DFT results

Q: What does r2SCAN meta-GGA give for Sn3GaNb2Hf3 (P6_3/mcm, no. 193)?
A: The net moment is 0.00 μB/atom.

Q: What does r²SCAN+rVV10 give for HgGa2Te4 (I-42m)?
A: The net moment is 0.00 μB/atom.

Task: estimate the r²SCAN+rVV10 result for brucite-type FeO2H2.
Answer: net moment 0.00 μB/atom

Task: estimate the r2SCAN meta-GGA result for filled skutterudite Os4LaAs12.
Answer: net moment 0.00 μB/atom